DFT results

When a neutral Cr vacancy (site 4 of 4) in KCr3S5 in C2/m (36-atom cell) is calculated with TASK (remark: not the ground state), the net spin magnetization integrated over the cell is 30 μ_B and the max. atomic spin moment ms is 3.320 μ_B.
When a neutral Te vacancy in Y10In3Te3 in P-62m (32-atom cell) is calculated with HSE06, the near-Fermi-level density of states (DOS, window half-width ≈ 0.4 eV) is 0.606 states/eV per atom.
We ran r2SCAN on the (110) surface of MgSc3Fe2 in P4/mmm (6.6 Å film) and found that its work function φ is 3.8 eV.
When the (010) monoclinic Cd2ZnSeTe2 surface in #8 (slab thickness = 8.8 Å) is calculated with PBEsol, the specific surface energy is 0.3 J/m2.
When tetragonal KNaAuAsO4 in #82 is calculated with SCAN (remark: doubtful: it includes the strain energy of another functional's geometry), the enthalpy of mixing ΔH_mix from the I-42m end members KNa2AsO4 and KAu2AsO4 is 1.296 meV/atom.
When monoclinic potassium tantalum oxide KTaO3 in #12 is calculated with HSE06, the unit-cell edge length a is 10.61 Å, the b is 3.822 Å and the lattice parameter c is 7.609 Å.
When tetragonal Zr-Pt-Pd compound ZrPtPd2 in #123 is calculated with MS-B86bl (remark: doubtful: the average over energy may be far from the value at the Fermi level itself, and can even change the other way), the near-Fermi-level density of states (DOS, window half-width ≈ 0.4 eV) is 0.407 states/eV per atom.
We ran HISS on the (100) tetragonal Y-Ru-Ni compound Y4Ru3Ni surface in #139 (slab thickness = 9.5 Å) and found that its calculated band-gap energy is 0.0 eV.
We ran HSE06 on a neutral Nb vacancy defect (VNb) (next to 3 Nb and 5 Ta) in monoclinic Ta-Nb compound Ta6Nb5 in #12 (33-atom supercell, Ta-rich conditions) (remark: doubtful: it includes the strain energy of another functional's geometry) and found that its E_form is 3.2 eV.
When substitutional Ir on the Pt site (IrPt) (site 2 of 3) in monoclinic Pt3Si (1 in every 24 substituted) is calculated with optPBE-vdW, the near-Fermi-level density of states (DOS, window half-width ≈ 0.4 eV) is 0.382 states/eV per atom.
We ran PBEsol on hexagonal Sr-Li-Sn compound SrLiSn in #187 and found that its cell volume per atom is 27 A^3/atom.
We ran r2SCAN on neutral Sb on the In site (SbIn) in tetragonal In2SbBi in #115 (calculated in a cell of 32 atoms) and found that its average outward relaxation of the first-neighbor shell around the defect is 0.111 Å and its max. displacement of host atoms is 0.131 Å.